Crystal  Space group  Theory  Wavelength (dip in reflectance) [nm]  Reflectance (dip in reflectance) [%]
monoclinic Na<sub>2</sub>Hf<sub>2</sub>ZrS<sub>6</sub>  C2/m  r²SCAN  710  7
tetragonal V<sub>4</sub>RuIr<sub>5</sub>  P4/mmm  r²SCAN  550  61
rhombohedral SrPdZnGa  R3m  r²SCAN  510  51
monoclinic Y<sub>2</sub>ScZrN<sub>4</sub>  P2/m  r²SCAN  650  1
orthorhombic Y<sub>2</sub>PdS  Cmcm  r²SCAN  470  27
orthorhombic CaPtCuAl<sub>5</sub>  Imm2  r²SCAN  720  54
MgNi6Sn6  P6/mmm  r²SCAN  400  46
rhombohedral Y<sub>3</sub>Zn<sub>8</sub>In  R3m  r²SCAN  400  49
hexagonal ScNb<sub>4</sub>S<sub>8</sub>  P6<sub>3</sub>/mmc  r²SCAN  530  33
cubic Ta<sub>6</sub>NiRh  Pm-3  r²SCAN  560  64
monoclinic Ba<sub>3</sub>Pd<sub>4</sub>As<sub>4</sub>  C2/m  r²SCAN  450  29
orthorhombic NiAlSi  Pnma  r²SCAN  600  27
tetragonal ordered ScIn<sub>0.75</sub>Ga<sub>0.25</sub>  P4/mmm  r²SCAN  690  46
La8CO4N3  R-3m  r²SCAN  560  9
YHf2In4  I4/mmm  r²SCAN  740  46
Sr2AuZnSn2  P-6m2  r²SCAN  400  29
hexagonal Hf<sub>6</sub>NiGa<sub>2</sub>  P-62m  r²SCAN  700  49
monoclinic Zr<sub>2</sub>CuIn<sub>3</sub>  Cm  r²SCAN  500  45
tetragonal Y<sub>2</sub>MgPt<sub>4</sub>Ge<sub>3</sub>  P-4m2  r²SCAN  450  37
orthorhombic La<sub>3</sub>Ni<sub>2</sub>Pt<sub>2</sub>Ge<sub>4</sub>  Immm  r²SCAN  540  37
LaYCo4B4  P4/mmm  r²SCAN  410  36
tetragonal Sr<sub>2</sub>AgGa<sub>3</sub>Sn<sub>4</sub>  P-4m2  r²SCAN  480  57
tetragonal LaPtAlN  P4/nmm  r²SCAN  570  23
Ca2Ni3Ge  R-3m  r²SCAN  400  34